Simulation summary

Formula	System	Functional	Remark	Total electron ionization cross section at 10 eV [Å²]	Total electron ionization cross section at 12 eV [Å²]	Total electron ionization cross section at 15 eV [Å²]	Total electron ionization cross section at 20 eV [Å²]	Total electron ionization cross section at 30 eV [Å²]	Total electron ionization cross section at 50 eV [Å²]
gaseous GaCl(NMe3)	name: chloro(trimethylamine)gallium	binary-encounter-Bethe (BEB) theory on Hartree-Fock orbitals with an ωB97M-V threshold	not checked against measurements	0.405	1.11	2.78	6.40	11.6	15.9
gaseous Hf(OMe)4(AsH3)	name: (arsine)tetramethoxohafnium	binary-encounter-Bethe (BEB) theory on Hartree-Fock orbitals with an ωB97M-V threshold	not checked against measurements; Hartree-Fock's electronic state may differ from DFT's	0.107	0.604	2.84	8.06	16.3	23.6
gaseous PH2(NEtMe)	name: (ethylmethylamino)phosphine	binary-encounter-Bethe (BEB) theory on Hartree-Fock orbitals with an ωB97M-V threshold	not checked against measurements	0.297	0.978	2.21	5.31	9.98	13.8
gaseous SiMe3(OMe)	name: methoxytrimethylsilane	binary-encounter-Bethe (BEB) theory on Hartree-Fock orbitals with an ωB97M-V threshold	not checked against measurements	0.0229	0.312	1.34	4.86	10.2	14.8
gaseous RuBr(CO)3	name: bromotricarbonylruthenium	binary-encounter-Bethe (BEB) theory on Hartree-Fock orbitals with an ωB97M-V threshold	not checked against measurements; Hartree-Fock's electronic state may differ from DFT's	0.312	1.16	3.01	5.80	10.7	15.0
gaseous (SiMeCl2)2	name: 1,1,2,2-tetrachloro-1,2-dimethyldisilane	binary-encounter-Bethe (BEB) theory on Hartree-Fock orbitals with an ωB97M-V threshold	not checked against measurements	0.0306	0.363	2.16	7.67	15.4	21.7
gaseous ZrCl3(NEt2)	name: trichloro(diethylamido)zirconium	binary-encounter-Bethe (BEB) theory on Hartree-Fock orbitals with an ωB97M-V threshold	not checked against measurements; Hartree-Fock's electronic state may differ from DFT's	0.136	0.431	2.43	8.14	16.2	23.1
gaseous InCl(PH3)	name: chloro(phosphine)indium	binary-encounter-Bethe (BEB) theory on Hartree-Fock orbitals with an ωB97M-V threshold	not checked against measurements	0.261	1.03	2.87	5.99	9.57	12.2
gaseous AsBr	name: arsenic monobromide	binary-encounter-Bethe (BEB) theory on Hartree-Fock orbitals with an ωB97M-V threshold	not checked against measurements	0.307	0.870	2.40	4.51	6.87	8.23
gaseous S(OH)	name: hydroxosulfur	binary-encounter-Bethe (BEB) theory on Hartree-Fock orbitals with an ωB97M-V threshold	not checked against measurements	0.0294	0.346	0.923	1.94	3.49	4.80
gaseous TeCl(NMe2)	name: chloro(dimethylamido)tellurium	binary-encounter-Bethe (BEB) theory on Hartree-Fock orbitals with an ωB97M-V threshold	not checked against measurements	0.513	1.28	3.05	6.49	11.3	14.9
gaseous BBr3(thf)	name: tribromo(tetrahydrofuran)boron	binary-encounter-Bethe (BEB) theory on Hartree-Fock orbitals with an ωB97M-V threshold	not checked against measurements	0.130	1.40	4.38	9.80	17.3	23.3
gaseous thiophene	-	binary-encounter-Bethe (BEB) theory on Hartree-Fock orbitals with an ωB97M-V threshold	not checked against measurements	0.304	1.05	2.25	4.74	8.39	11.3
gaseous TeH(SMe)	name: hydrido(methanethiolato)tellurium	binary-encounter-Bethe (BEB) theory on Hartree-Fock orbitals with an ωB97M-V threshold	not checked against measurements	0.471	1.54	3.40	6.30	9.87	12.1
gaseous MoOBr3	name: tribromooxomolybdenum	binary-encounter-Bethe (BEB) theory on Hartree-Fock orbitals with an ωB97M-V threshold	not checked against measurements; its ionization threshold is unsure; Hartree-Fock's electronic state may differ from DFT's	0.0938	0.357	2.35	6.32	11.4	15.2
gaseous GeH(NMe2)	name: (dimethylamido)hydridogermanium	binary-encounter-Bethe (BEB) theory on Hartree-Fock orbitals with an ωB97M-V threshold	not checked against measurements	0.392	1.20	2.47	5.03	8.66	11.4